Calculated properties

TASK on r2SCAN geometries run on Bi-substituted SnO2 (P42/mnm, Sn-site dopant fraction x = 4.17%, N_Bi = 1.1×10²¹ cm⁻³), periodic array of neutral dopants, at the undoped r2SCAN lattice, no spin-orbit coupling (remark: not checked against measurements; its carriers are neither clearly free nor bound) finished: band velocity relative to the undoped band's (corrected for the array's band folding, conduction band, at the level that one electron per dopant would reach) = 0.93, spectral weight kept by the unfolded band (conduction band, at the level that one electron per dopant would reach) = 82 %, share of the band on Bi (conduction band, at the level that one electron per dopant would reach) = 2.2 %, share of the band on the replaced atom before doping (conduction band, at the level that one electron per dopant would reach) = 2.3 %
LAK on r2SCAN geometries run on SnO2 (P42/mnm) with Hf on 6.25% of the Sn sites (1.7×10²¹ cm⁻³), periodic array of neutral dopants, at the undoped r2SCAN lattice, no spin-orbit coupling (remark: not checked against measurements) finished: band velocity relative to the undoped band's (corrected for the array's band folding, conduction band, at the level that one electron per dopant would reach) = 0.98, spectral weight kept by the unfolded band (conduction band, at the level that one electron per dopant would reach) = 94 %, share of the band on Hf (conduction band, at the level that one electron per dopant would reach) = 0.8 %, share of the band on the replaced atom before doping (conduction band, at the level that one electron per dopant would reach) = 3.4 %
TASK on r2SCAN geometries run on heavily doped Ge (Fd-3m) with Bi substituting for 0.463% of the host atoms (2.0×10²⁰ cm⁻³), periodic array of neutral dopants, at the undoped r2SCAN lattice, no spin-orbit coupling, conduction band edge taken at L (remark: not checked against measurements) finished: band velocity relative to the undoped band's (corrected for the array's band folding, at the Fermi surface) = 0.95, spectral weight kept by the unfolded band (at the Fermi surface) = 90 %, share of the band on Bi (at the Fermi surface) = 3.0 %, share of the band on the replaced atom before doping (at the Fermi surface) = 0.5 %
TASK on r2SCAN geometries run on R3m InGaZnO4 with Sb substituted for 6.25% of the Ga atoms (7.7×10²⁰ cm⁻³), crystal with Ga and Zn in separate layers, periodic array of neutral dopants, at the undoped r2SCAN lattice, no spin-orbit coupling (remark: not checked against measurements) finished: band velocity relative to the undoped band's (corrected for the array's band folding, conduction band, at the level that one electron per dopant would reach) = 0.92, spectral weight kept by the unfolded band (conduction band, at the level that one electron per dopant would reach) = 82 %, share of the band on Sb (conduction band, at the level that one electron per dopant would reach) = 2.8 %, share of the band on the replaced atom before doping (conduction band, at the level that one electron per dopant would reach) = 1.1 %
DFT (r2SCAN) run on Ge-doped 4H-SiC (P6₃mc, 1.56% of C sites substituted, 7.6×10²⁰ cm⁻³), periodic array of neutral dopants, site beside 4 Si (quasi-cubic), at the undoped r2SCAN lattice, site symmetry 3m, no spin-orbit coupling (remark: not checked against measurements; another form is close in energy, and other methods may prefer it) finished: band velocity relative to the undoped band's (corrected for the array's band folding, conduction band, at the level that one electron per dopant would reach) = 0.97, spectral weight kept by the unfolded band (conduction band, at the level that one electron per dopant would reach) = 94 %, share of the band on Ge (conduction band, at the level that one electron per dopant would reach) = 1.6 %, share of the band on the replaced atom before doping (conduction band, at the level that one electron per dopant would reach) = 0.7 %
TASK on r2SCAN geometries run on heavily doped Si (Fd-3m) with Sn substituting for 1.56% of the host atoms (7.7×10²⁰ cm⁻³), periodic array of neutral dopants, at the undoped r2SCAN lattice, no spin-orbit coupling (remark: not checked against measurements) finished: band velocity relative to the undoped band's (corrected for the array's band folding, conduction band, at the level that one electron per dopant would reach) = 0.99, spectral weight kept by the unfolded band (conduction band, at the level that one electron per dopant would reach) = 97 %, share of the band on Sn (conduction band, at the level that one electron per dopant would reach) = 2.0 %, share of the band on the replaced atom before doping (conduction band, at the level that one electron per dopant would reach) = 1.6 %
LAK on r2SCAN geometries run on R3m InGaZnO4 with Tl substituted for 6.25% of the In atoms (7.7×10²⁰ cm⁻³), crystal with Ga and Zn in separate layers, periodic array of neutral dopants, at the undoped r2SCAN lattice, no spin-orbit coupling (remark: not checked against measurements) finished: band velocity relative to the undoped band's (corrected for the array's band folding, conduction band, at the level that one electron per dopant would reach) = 0.93, spectral weight kept by the unfolded band (conduction band, at the level that one electron per dopant would reach) = 90 %, share of the band on Tl (conduction band, at the level that one electron per dopant would reach) = 11 %, share of the band on the replaced atom before doping (conduction band, at the level that one electron per dopant would reach) = 1.8 %
TASK on r2SCAN geometries run on heavily Ge-doped 4H-SiC (P6_3mc) with 2.08% substitution on the Si sublattice (1.0×10²¹ cm⁻³), periodic array of neutral dopants, site beside 4 C (hexagonal), at the undoped r2SCAN lattice, site symmetry 3m, no spin-orbit coupling (remark: not checked against measurements; another form is close in energy, and other methods may prefer it) finished: band velocity relative to the undoped band's (corrected for the array's band folding, conduction band, at the level that one electron per dopant would reach) = 0.99, spectral weight kept by the unfolded band (conduction band, at the level that one electron per dopant would reach) = 99 %, share of the band on Ge (conduction band, at the level that one electron per dopant would reach) = 1.2 %, share of the band on the replaced atom before doping (conduction band, at the level that one electron per dopant would reach) = 1.5 %
DFT (r2SCAN) run on Tl-substituted SiGe (F-43m, 1.56% Tl occupancy on the Ge site, 3.7×10²⁰ cm⁻³), ordered alloy, neutral dopants in a periodic supercell, undoped r2SCAN lattice parameters, without SOC (remark: not checked against measurements) finished: band velocity relative to the undoped band's (corrected for the array's band folding, at the Fermi surface) = 0.93, spectral weight kept by the unfolded band (at the Fermi surface) = 78 %, share of the band on Tl (at the Fermi surface) = 6.4 %, share of the band on the replaced atom before doping (at the Fermi surface) = 0.9 %
TASK on r2SCAN geometries run on InP:S (F-43m, N_S = 3.1×10²⁰ cm⁻³, 1.56% of P sites), periodic array of neutral dopants, at the undoped r2SCAN+rVV10 lattice, no spin-orbit coupling (remark: not checked against measurements) finished: band velocity relative to the undoped band's (corrected for the array's band folding, at the Fermi surface) = 1.04, spectral weight kept by the unfolded band (at the Fermi surface) = 95 %, share of the band on S (at the Fermi surface) = 2.6 %, share of the band on the replaced atom before doping (at the Fermi surface) = 0.7 %
HSE06 on r2SCAN geometries run on heavily doped Ge (Fd-3m) with As substituting for 1.56% of the host atoms (6.8×10²⁰ cm⁻³), periodic array of neutral dopants, at the undoped r2SCAN lattice, no spin-orbit coupling, conduction band edge taken at L (remark: not checked against measurements) finished: band velocity relative to the undoped band's (corrected for the array's band folding, at the Fermi surface) = 0.97, spectral weight kept by the unfolded band (at the Fermi surface) = 86 %, share of the band on As (at the Fermi surface) = 6.5 %, share of the band on the replaced atom before doping (at the Fermi surface) = 1.6 %
TASK on r2SCAN geometries run on Ga-doped Si3Ge (P-4m2, 1.04% of Si sites substituted, 3.8×10²⁰ cm⁻³), ordered alloy, periodic array of neutral dopants, site beside 2 Si and 2 Ge, at the undoped r2SCAN lattice, site symmetry mm2, no spin-orbit coupling (remark: not checked against measurements; another form is close in energy, and other methods may prefer it) finished: band velocity relative to the undoped band's (corrected for the array's band folding, at the Fermi surface) = 0.98, spectral weight kept by the unfolded band (at the Fermi surface) = 91 %, share of the band on Ga (at the Fermi surface) = 3.5 %, share of the band on the replaced atom before doping (at the Fermi surface) = 0.7 %
LAK on r2SCAN geometries run on heavily P-doped 4H-SiC (P6_3mc) with 6.25% substitution on the Si sublattice (3.0×10²¹ cm⁻³), periodic array of neutral dopants, site beside 4 C (quasi-cubic), at the undoped r2SCAN lattice, site symmetry 3m, no spin-orbit coupling (remark: not checked against measurements; another form is close in energy, and other methods may prefer it) finished: band velocity relative to the undoped band's (corrected for the array's band folding, at the Fermi surface) = 0.99, spectral weight kept by the unfolded band (at the Fermi surface) = 84 %, share of the band on P (at the Fermi surface) = 18 %, share of the band on the replaced atom before doping (at the Fermi surface) = 4.6 %
LAK on r2SCAN geometries run on SiGe:C (F-43m, N_C = 8.7×10²⁰ cm⁻³, 3.7% of Si sites), ordered alloy, periodic array of neutral dopants, at the undoped r2SCAN lattice, no spin-orbit coupling (remark: not checked against measurements) finished: band velocity relative to the undoped band's (corrected for the array's band folding, conduction band, at the level that one electron per dopant would reach) = 0.89, spectral weight kept by the unfolded band (conduction band, at the level that one electron per dopant would reach) = 87 %, share of the band on C (conduction band, at the level that one electron per dopant would reach) = 5.4 %, share of the band on the replaced atom before doping (conduction band, at the level that one electron per dopant would reach) = 1.7 %
TASK on r2SCAN geometries run on In2O3 (Ia-3) with Ga on 6.25% of the In sites (1.9×10²¹ cm⁻³), periodic array of neutral dopants, site beside 6 O, at the undoped r2SCAN lattice, site symmetry -3, no spin-orbit coupling (remark: not checked against measurements; another form is close in energy, and other methods may prefer it) finished: band velocity relative to the undoped band's (corrected for the array's band folding, conduction band, at the level that one electron per dopant would reach) = 0.99, spectral weight kept by the unfolded band (conduction band, at the level that one electron per dopant would reach) = 99 %, share of the band on Ga (conduction band, at the level that one electron per dopant would reach) = 2.3 %, share of the band on the replaced atom before doping (conduction band, at the level that one electron per dopant would reach) = 3.4 %
HSE06 on r2SCAN geometries run on O-doped GaN (P63mc, 2.08% of N sites substituted, 9.2×10²⁰ cm⁻³), periodic array of neutral dopants, at the undoped r2SCAN lattice, no spin-orbit coupling (remark: not checked against measurements) finished: band velocity relative to the undoped band's (corrected for the array's band folding, at the Fermi surface) = 1, spectral weight kept by the unfolded band (at the Fermi surface) = 88 %, share of the band on O (at the Fermi surface) = 3.3 %, share of the band on the replaced atom before doping (at the Fermi surface) = 1.4 %